vdW-DF2 gives a neutral Li interstitial defect (Li_{i}) in monoclinic ordered In0.75Ga0.25P0.125As0.875 (Pm) (32-atom supercell) a calculated gap between filled and empty levels of 0.000 eV.
PBEsol predicts that a Bi dopant on an As site (Bi_{As}) (site 3 of 5) in rhombohedral ordered In0.4Ga0.6As (R3m) (doped with 6.67% bismuth) has a calculated gap between filled and empty levels of 0.000 eV.
mBJ gives C substituting for N in InYAl2N4 (P-42m) (25% C) a calculated gap between filled and empty levels of 1.696 eV.
r2SCAN+D3(BJ) predicts that the neutral Ga vacancy (V_{Ga}) (site 2 of 6) in monoclinic Ga6NP2As3 (Cm) (36-atom supercell) has a calculated gap between filled and empty levels of 0.000 eV.
PBEsol predicts that the neutral Ru vacancy (V_{Ru}) in cubic RuGe (Pm-3m) (32-atom supercell) has a calculated gap between filled and empty levels of 0.000 eV.
PBE+rVV10L gives the neutral Nb vacancy (V_{Nb}) in tetragonal ordered Ta0.5Nb0.5Te4 (P422) (40-atom supercell) a calculated gap between filled and empty levels of 0.000 eV.
PBE0@PBE predicts that monoclinic BiNa3O4 (P2/c) has a calculated gap between filled and empty levels of 3.327 eV.
HSE06@PBE predicts that N substituting for O (next to 1 Ge) in Hf2GeSiO8 (I-4) (6.25% N) has a calculated gap between filled and empty levels of 2.909 eV, a net spin moment of the cell of 1 μB and a largest spin moment on one atom of 0.275 μB.